{"formula": "AlBNAs", "sg": "R3m", "case": "at 1 GPa", "xc": "DFT (LDA)", "density of states N(E) averaged over approximately EF ± 0.2 eV [states/eV per atom]": 0.146}
{"formula": "trigonal PtSiCSn", "sg": "P3m1", "xc": "rev-vdW-DF2", "density of states N(E) averaged over approximately EF ± 0.2 eV [states/eV per atom]": 0.295}
{"formula": "trigonal Ge2Ga2Te5", "sg": "P-3m1", "case": "(0001)-plane biaxial strain: +0.8%", "xc": "DFT-PBEsol", "remark": "doubtful", "density of states N(E) averaged over approximately EF ± 0.2 eV [states/eV per atom]": 0.374}
{"formula": "2H-VSe2", "sg": "P63/mmc", "xc": "TPSS", "density of states N(E) averaged over approximately EF ± 0.2 eV [states/eV per atom]": 0.314, "spin polarization near EF [%]": -35.17, "highest spin magnetic moment among all atomic sites [μB]": 0.873}
{"formula": "tetragonal LiPbAs", "sg": "P4_2/mmc", "xc": "optB88-vdW", "density of states N(E) averaged over approximately EF ± 0.2 eV [states/eV per atom]": 0.190}
{"formula": "orthorhombic TiVCo2", "sg": "Pmm2", "xc": "revPBE", "density of states N(E) averaged over approximately EF ± 0.2 eV [states/eV per atom]": 1.238, "avg. Fermi velocity vF [10⁵ m/s]": 2.314}
{"formula": "tetragonal Fe2Pt3Ni3", "sg": "P-4m2", "xc": "DFT-r2SCAN", "density of states N(E) averaged over approximately EF ± 0.2 eV [states/eV per atom]": 0.570, "spin polarization near EF [%]": -53.07, "highest spin magnetic moment among all atomic sites [μB]": 3.356}
{"formula": "tetragonal ordered Sn0.25Ge0.75", "sg": "P-4m2", "xc": "PBEsol+SOC", "density of states N(E) averaged over approximately EF ± 0.2 eV [states/eV per atom]": 0.058}
{"formula": "rhombohedral W4C3", "sg": "R-3m", "xc": "DFT-PBEsol", "density of states N(E) averaged over approximately EF ± 0.2 eV [states/eV per atom]": 0.507}
{"formula": "trigonal TaWN2", "sg": "P3m1", "case": "-1% [0001] uniaxial strain", "xc": "DFT-PBE", "density of states N(E) averaged over approximately EF ± 0.2 eV [states/eV per atom]": 0.736, "avg. Fermi velocity vF [10⁵ m/s]": 2.875, "energy relative to the unstrained structure [meV/atom]": 1.045, "longitudinal stress in uniaxial tension (+) or compression (−) [GPa]": -2.874}
{"formula": "MnFeAuAl", "sg": "F-43m", "xc": "RPBE", "remark": "doubtful", "density of states N(E) averaged over approximately EF ± 0.2 eV [states/eV per atom]": 0.394, "spin polarization near EF [%]": 48.55}
{"formula": "orthorhombic FeCoPtNi", "sg": "Pmmm", "case": "-1% [010] uniaxial strain", "xc": "DFT (LDA)", "density of states N(E) averaged over approximately EF ± 0.2 eV [states/eV per atom]": 0.760, "spin polarization near EF [%]": -29.69, "highest spin magnetic moment among all atomic sites [μB]": 2.798, "energy relative to the unstrained structure [meV/atom]": 0.552, "longitudinal stress in uniaxial tension (+) or compression (−) [GPa]": -1.752}